DFT results

Task: estimate the DFT-PBEsol result for a neutral S vacancy in Cu2ZnSnS2Se2 (Fmm2) (32-atom cell, from the pure elements).
Answer: defect formation energy 2.0 eV

Task: estimate the PET-MAD-S 1.6 (machine-learned potential) result for a neutral vacancy on the carbon sublattice (V_{C}) in rock-salt TiC (Fm-3m) (32-atom cell, Ti-rich growth conditions).
Answer: defect formation energy -1.4 eV

Q: What does PET-OMat-S (machine-learned potential) give for the (100) surface of Pt2GeSi (Pmn21) (3.6 Å film)?
A: The surface energy σ is 0.8 J/m².

Task: estimate the DFT-PBE result for a sheet of Al4TeSeS2.
Answer: a 3.772 Å, b 6.490 Å, mean distance to the closest neighbouring atom 2.397 Å, geometric thickness (center to center of the outermost atoms) 5.169 Å and mean bond length at the Al site for 4-fold coordination 2.491 Å

Task: estimate the PBE0@PBE result for the thortveitite-type Cd2As2O7 (110) surface (5.6 Å thick).
Answer: E_vac − E_CBM 4.8 eV

Task: estimate the r2SCAN+D3(BJ) result for TiZnAs2S8 (C2).
Answer: E_f -0.5 eV/atom

Q: What does DFT-r2SCAN give for a 2D sheet of epsilon-InSe (P-6m2) (1 ML) (remark: doubtful: it includes the strain energy of another functional's geometry)?
A: The E_f is -0.7 eV/atom.

Task: estimate the DFT-PBE result for a neutral vacancy on the oxygen sublattice (V_{O}) (site 4 of 5) in ordered Mg0.4Zn0.6O (R3m) (30-atom cell, chemical potentials of the pure elements).
Answer: defect formation energy 4.2 eV

Q: What does DFT-HSE06 give for a film, in (001) orientation, of ordered Hf0.5Zr0.5O2 (thickness ≈ 7 Å, indexed as {100} in the underlying tetragonal cell)?
A: The computed lowest direct bandgap is 5.270 eV.

Q: What does DFT-r2SCAN give for Nb substituting for Ti in Ba2TiRuO6 (P4/mmm) (1 in 4) (remark: doubtful: it includes the strain energy of another functional's geometry)?
A: The substitution energy E_sub is 0.3 eV.

Q: What does DFT-PBE give for Nb substituting for Ta in AlB2-type TaB2 (P6/mmm) (under +0.75% of biaxial strain in the (0001) plane, 1 in 8)?
A: The a is 3.121 Å, the unit-cell edge length c is 3.312 Å, the mean distance between the dopant and its 12 nearest neighbours is 2.450 Å and the relative change in volume per atom is -0.009 %.

Task: estimate the optB88-vdW result for the AlYO3 (11-20) surface (R-3c) (7.9 Å thick).
Answer: valence band maximum below the vacuum level 6.6 eV

Q: What does DFT (LDA) give for a sheet of NbW3S4Se4 (R3m) (1 layer)?
A: The D(E) averaged from about 0.2 eV below to about 0.2 eV above EF is 0.412 states/eV per atom.

Q: What does DFT-PBEsol give for the Sn4CuAu3 (100) surface (C2/m) (16.1 Å thick)?
A: The work function φ is 4.6 eV.

Q: What does DFT-PBEsol give for a (110) film of AuPt (about 8 Å thick, with Al for the outermost Au)?
A: The mean distance to the closest neighbouring atom is 2.671 Å, the geometric thickness (center to center of the outermost atoms) is 5.770 Å and the distance from a substituent to the closest unsubstituted atom of the slab is 2.646 Å.

Task: estimate the DFT-PBE result for ullmannite (NiSbS) (remark: doubtful: it includes the strain energy of another functional's geometry).
Answer: E_f -0.3 eV/atom

Task: estimate the DFT-PBE result for HgZn3Cd8S2Se10 (P1).
Answer: atomic volume 28 Å^3/atom

Task: estimate the MACE-MPA-0 (machine-learned potential) result for LiCdO2 (R-3m).
Answer: atomic volume 11 Å^3/atom

Task: estimate the DFT-PBEsol result for Sr2N (R-3m).
Answer: D(E) averaged from about 0.2 eV below to about 0.2 eV above EF 0.322 states/eV per atom and average vF 4.641 10⁵ m/s

Q: What does DFT-PBE give for ordered NiGe0.5Si0.5 (P2_1/m)?
A: The E_f is -0.4 eV/atom.

Task: estimate the DFT-PBE result for the BAlP2 (11-20) surface (R3m) (8.8 Å thick) (remark: doubtful: it includes the strain energy of another functional's geometry).
Answer: surface energy σ 0.7 J/m²

Q: What does optB88-vdW give for a neutral Mg vacancy (site 1 of 3) in MgZnO2 (P3m1) (36-atom cell) (remark: doubtful: the moment doesn't fit the electron count, so bands are partly filled on this k-mesh)?
A: The total spin moment per cell is 1.744 μ_B and the highest spin moment of any atom is 0.450 μ_B.

Task: estimate the DFT-r2SCAN result for hafnium replacing niobium (Hf_{Nb}) in ScSi2NbO8 (I-4m2) (1 out of 4) (remark: doubtful: two programs disagree under PBEsol).
Answer: substitution energy E_sub -0.5 eV

Q: What does DFT-PBEsol give for a neutral vacancy on the hydrogen sublattice (V_{H}) (site 2 of 2) in LiH2N (C2) (32-atom cell, chemical potentials of the pure elements)?
A: The defect formation energy is 2.6 eV.